With r²SCAN on r²SCAN+rVV10 geometries, we obtain for reacted Mo(NMe2)4 (turned into C8H25MoN4 (with H from the slab, on O)) on OH-terminated amorphous SiO2 (4.1 OH nm⁻²) (at a coverage of 0.69/nm²) (remark: one small patch, and a learned potential made the glass; the surface is metastable, as it has a lower form; other products may be lower) a ΔE_vac (adsorbate-covered minus adsorbate-free surface) of -0.32 eV.
Calculations on intact adsorbed GaMe3 on OH-terminated amorphous Al2O3 (7.2 OH nm⁻²) (at a coverage of 0.90/nm²) with r²SCAN on r²SCAN+rVV10 geometries (remark: one small patch, and a learned potential made the glass; the surface is metastable, as it has a lower form; a bond of the surface opens) yield a ΔE_vac (adsorbate-covered minus adsorbate-free surface) of 0.52 eV.
With r²SCAN on r²SCAN+rVV10 geometries, we obtain for intact adsorbed HfF4 on OH-terminated amorphous HfO2 (6.7 OH nm⁻²) (at a coverage of 0.84/nm²) (remark: one small patch, and a learned potential made the glass) a ΔE_vac (adsorbate-covered minus adsorbate-free surface) of 0.83 eV.
Calculations on intact adsorbed SiMe3(NMe2) on Si(100)-(2×1), with one F on each dimer atom (coverage 0.85 per nm²) with r²SCAN on r²SCAN+rVV10 geometries yield a ΔE_vac (adsorbate-covered minus adsorbate-free surface) of -1.77 eV.